## Cd0.75Mn0.25Se in P6_3mc, random mixed crystal
r2SCAN+rVV10 results
mixing energy: 3.8 meV per atom
regular-solution coefficient of the mixing energy: 0.041 eV per shared site
net spin magnetic moment per atom: 0.00 μB/atom

## Cu2Hg0.25Co0.75GeS4 in I-42m, random mixed crystal
DFT-r2SCAN results
mixing energy: 3.5 meV per atom
regular-solution coefficient of the mixing energy: 0.148 eV per shared site
net spin magnetic moment per atom: 0.00 μB/atom

## Ge0.875V0.125S in Pnma, random alloy
r2SCAN+rVV10 results
remark: The cell didn't keep the structure that is given, since its layers have bonded to each other (one V-S contact between them has closed from 3.18 to 2.51 Å), so its values are those of a distorted form
mixing energy: 57.5 meV per atom
regular-solution coefficient of the mixing energy: 1.051 eV per shared site
net spin magnetic moment per atom: 0.00 μB/atom
mass per unit volume: 4.21 g/cm^3
volume expansion relative to Vegard's rule: -1.2 %